DFT results

Compound	Symmetry	Case	Functional	Remark	Result
amorphous Ga-Zn-O with Ga:Zn = 1:5	-	O atom (bonded to 1 Ga and 3 Zn at 1.84 to 2.22 Å), pristine, quenched model 6	r2SCAN with semicore states	such values missed their lab check; a learned potential made the glass	C_Q (e²qQ/h) of ¹⁷O 1.47 MHz
cubic boron arsenide	F4̄3m	Ge(B) defect, total spin moment of 0 μB in the +1 charge state and 1 μB in the 0 charge state	DFT-HSE06	such energies were too low in their lab check	photon energy of vertical emission on hole capture at charge 0, if radiative 1.78 eV; vertical hole photoionization energy of the defect in charge state +1 1.82 eV
B-niobium pentoxide	-	Fe(Nb) defect, under the most favourable growth conditions for the dopant, Δμ_Fe = -2.62 eV and Δμ_Nb = -7.36 eV relative to the elemental phases	r2SCAN with HSE06 band edges	not checked against measurements	defect formation energy at the valence band maximum (q = +6) -4.11 eV; defect formation energy at the valence band maximum (q = +4) -1.82 eV; defect formation energy at the valence band maximum (q = +3) -1.14 eV; defect formation energy at the valence band maximum (q = +1) 1.50 eV; defect formation energy at the valence band maximum (q = 0) 2.51 eV; defect formation energy at the valence band maximum (q = -1) 4.29 eV
pristine cobalt (0001) substrate	-	O atom (bonded to C) of intact adsorbed CO, θ = 1.19 nm⁻²	RPBE ΔSCF on r2SCAN+rVV10 geometries	-	O 1s core-level binding energy (CLBE, Fermi-level reference, aligned to one measured peak) 530.69 eV
α-cristobalite SiO2(101) with 4.9 single silanols per nm²	-	band of the antisymmetric deformation of CH3 bonded to C (4 modes per cell) at the reacting site after the step O-SiMe3* + AlMe2(OiPr) → O-AlMe(OiPr)* + SiMe4 (earlier: SiMe3(NMe2) binds at O-H and loses NMe2 as HNMe2), 1.6 nm² cell	DFT-PBEsol	not checked against measurements; the product may have lower forms; rough, from few k-points	infrared intensity per cell, sum of the two in-plane polarizations 8.8 km/mol
zinc-blende-type ZnO alloyed with La, with cation-site fractions of 8.33% La and 4.17% compensating vacancies	-	0 GPa, Zn₄₂La₄O₄₈ quasirandom supercell, single configuration	HSE06 on r2SCAN+rVV10 geometries	not checked against measurements	relative energy with respect to the wurtzite phase 8.2 meV per formula unit
TaN (tantalum nitride)	P6̄2m	Znᵢ migration	DFT-r2SCAN	not checked against measurements	energy barrier for migration parallel to [001] 2.73 eV; migration energy for three-dimensional diffusion 2.92 eV; energy cost of the true interstitial over the most stable form, where it replaces a host atom on its site 1.30 eV; migration barrier for purely interstitial diffusion, without occupying a host lattice site 1.43 eV
c-silicon	-	Se(Si)-Sn(Si) associate, charge +1, spin 1/2, about C3v symmetry, nucleus: Si with 4 Si at 2.36 Å, 5.81 Å from the atom with the most spin, mean of 6 alike	DFT-HSE06	probably depends on the cell's size; the isotropic part lacks core polarization	smallest-magnitude principal value of the ²⁹Si hyperfine tensor -15.6 MHz; intermediate-magnitude principal value of the ²⁹Si hyperfine tensor -15.8 MHz; ²⁹Si A-tensor eigenvalue of greatest magnitude -17.2 MHz